Simulation summary

Calculations on the complex formed by a substitutional nitrogen impurity at the oxygen site and the oxygen vacancy in InGaZnO4 (indium gallium zinc oxide) (#10) (Ga and Zn ordered in rows, charge 0, spin 1/2, on the O site with 2 Ga and 2 Zn at a mean 1.99 Å and the O site with 2 Ga and 2 Zn at a mean 2.03 Å, about C1 symmetry, nucleus: In with 6 O at 2.15 to 2.23 Å, 3.64 Å from the atom with the most spin) with PBEsol on HSE06 geometries (remark: this charge is never the stable one) yield an indium-115 quadrupole coupling constant eQV_zz/h of 151 MHz and an atomic spin population (Voronoi partitioning) of 0.006 electrons.

With HSE06, we obtain for N on O's site next to Si on In's site in bixbyite In2O3 (Ia-3) (charge +3, spin 1/2, on the In site with 6 O at a mean 2.19 Å, about C1 symmetry, nucleus: In with 5 O at 2.09 to 2.31 Å, 3.56 Å from the atom with the most spin) (remark: the sign means little, as η is near 1) an indium-115 quadrupole coupling constant eQV_zz/h of 216 MHz and a η of 0.92.